| Crystal | Symmetry | System | Method | Result |
|---|---|---|---|---|
| Mg2Hf2Pt3 | R-3m, no. 166 | - | r2SCAN | unit-cell parameter a 4.601 Å; c 21.66 Å; mass per unit volume 12.43 g/cc; mean nearest-neighbour distance 2.736 Å; minimum interatomic distance 2.715 Å |
| CoNi2 | P-3m1, no. 164 | - | r2SCAN-L | magnetization M 1.01 μ_B/atom |
| Pt5Ni | Cmmm, no. 65 | - | PBEsol+SOC | magnetization M 0.17 μ_B/atom |
| Ba2YS3 | C2/m, no. 12 | (010)-oriented surface, d_slab = 18.9 Å | r2SCAN | surface energy σ 0.94 J/m^2 |